Simulation summary

| compound | space group | system | theory | remark | Fermi-contact hyperfine coupling a for silicon-29 [MHz] | axial component b of the ²⁹Si hyperfine tensor (A∥ = a + 2b) [MHz] |
|---|---|---|---|---|---|---|
| diamond cubic Si | Fd-3m | Pt on Si's site next to Te on Si's site, charge +1, spin 1/2, about Cs symmetry, nucleus: Si with 4 Si at 2.35 to 2.37 Å, 5.97 Å from the atom with the most spin, mean of 2 alike | PBEsol on HSE06 geometries | the isotropic part lacks core polarization | -14.5 | -2.29 |